Formula & System & Method & Remark & Standard deviation over atoms of the initial-state In 1s shift [eV] & Lowest initial-state In 1s binding-energy shift (relative to their mean) [eV] & Highest initial-state In 1s binding-energy shift (relative to their mean) [eV] \\
\hline
amorphous multicomponent oxide with In, Ga and Zn cations in a mole ratio of 3:1:1 & 42 In atoms, quenched, defect-free, sample ID 5 & r2SCAN & not checked against measurements; a learned potential made the glass & 0.22 & -0.60 & 0.40 \\